Simulation summary

According to r2SCAN+rVV10, a free-standing (110) film of 8 cation layers cut from monoclinic (P21/c) HfO2 (with 3 × (O replaced by 2 F) on each face per 38 Å² cell) (remark: not checked against measurements; the k-mesh can miss a band edge) has an ionisation energy (mean of both faces) of 9.98 eV, an electron affinity (mean of both faces) of 5.18 eV and a calculated band gap (counting any surface states) of 4.8 eV. According to r2SCAN+rVV10, a slab model of the orthorhombic Pca21 Hf$_{0.5}$Zr$_{0.5}$O$_{2}$ (111) surface (free-standing, 3 cation layers) (polar axis c, Hf and Zr in alternate planes, in-plane lattice relaxed, with areas as cut, bare) (remark: not checked against measurements; the k-mesh can miss a band edge) has an ionisation energy (polarization's positive face) of 6.29 eV, an ionisation energy (polarization's negative face) of 7.49 eV, an electron affinity (polarization's positive face) of 2.51 eV, an electron affinity (polarization's negative face) of 3.71 eV and a calculated band gap (counting any surface states) of 3.8 eV.